First-principles data

Formula	Space group	Theory	Bulk modulus B [GPa]
nickel tantalum oxide Ni4Ta2O9	Pbcn	r²SCAN+U	184
Cr2TeO6	P42/mnm	r²SCAN+U	222